Computed values

Al4N2PAs (P3m1) by PBEsol → density of states N(E) averaged over approximately EF ± 0.2 eV 0.057 states/eV per atom